Simulation summary

Crystal; Space group; Case; Method; Remark; Lowest eigenvalue of the elastic dipole tensor in charge state 0 (positive for lattice expansion) [eV]; Median of the three elastic dipole tensor eigenvalues for the defect with charge 0 (positive when the crystal tends to expand) [eV]; Highest principal component of the elastic dipole tensor, P_max (charge state 0, positive for expansion of the host) [eV]
monoclinic HfO2; P21/c; C on O's site next to In on Hf's site, in its lowest form at each charge; HSE; "the supercell may bias an open shell's anisotropy; not checked against measurements"; 2.6; 7.7; 18.4